DFT-r2SCAN run on Nb₂GaN (P6₃/mmc) finished: formation enthalpy = -0.81 eV atom⁻¹
DFT-r2SCAN run on Y₃C₅ (P4/mmm) finished: formation enthalpy = -0.36 eV atom⁻¹
DFT-r2SCAN run on Co₃Ni₅ (P2/m) finished: formation enthalpy = 0.00 eV atom⁻¹
DFT-r2SCAN run on antiperovskite Ca3SnO (Pm-3m) finished: formation enthalpy = -1.81 eV atom⁻¹